diffusion of the Sc self-interstitial along the coincidence interface of Al3Sc(111) with N-terminated WC-type TaN(0001) (surface cell ratio 1:4, misorientation 0°, ε1 = -1.6% and ε2 = -1.6% in TaN) was studied in DFT (PBEsol) (remark: the same calculation in r2SCAN missed its lab check; an idealized interface; the defect's lowest form includes an antisite, and might come apart; a path might leave an antisite behind; the defect probably lies lower away from the interface), where its activation energy for migration along [10-1] equals 2.62 eV, its activation energy for migration along [-12-1] equals 2.62 eV, its migration barrier along the easiest direction, referenced to bulk equals 1.80 eV and its migration barrier in the easiest direction minus the bulk's, plus the segregation energy equals -0.14 eV.